Computed values

amorphous HfO2, reaction Hf-O + NH3 → Hf-NH2 + H-O of one molecule with one Hf-O bond, at one 2.2 Å bond picked as typical, with the attacked Hf bonded to 6 O, and the leaving O to 4 Hf at angles of 99°, 102° and 105° to the bond, in the product by r²SCAN+rVV10 (remark: a learned potential made the glass; other bonds change too; the attacked bond doesn't fully break) => distance from the attacked Hf to the leaving O 2.26 Å, distance from the attacked Hf to the molecule's N 2.36 Å, distance from the molecule's N to the transferred H 2.79 Å, distance from the leaving O to the transferred H 1.00 Å
amorphous phase of HfSiO4, reaction Hf-O + H2 → Hf-H + H-O of one molecule with one Hf-O bond, at one 1.94 Å bond picked for a low transition state and for a low product, with the attacked Hf bonded to 7 O, and the leaving O to 2 Hf at an angle of 122° to the bond, in the product by r²SCAN+rVV10 (remark: a learned potential made the glass; other bonds change too; the attacked bond doesn't fully break) => distance from the attacked Hf to the leaving O 2.12 Å, distance from the attacked Hf to the molecule's attacking H 1.93 Å, distance from the molecule's attacking H to the transferred H 2.45 Å, distance from the leaving O to the transferred H 0.97 Å